At the DFT (r2SCAN) level, a Cu-on-Nb substitution in hexagonal NbLiO2 [#194] (1 of 8 replaced) shows a lattice constant a of 2.906 Å, a lattice constant c of 10.35 Å, a mean distance from the doped site to its 6 nearest neighbours of 2.180 Å and a change in volume per atom of -0.297 %.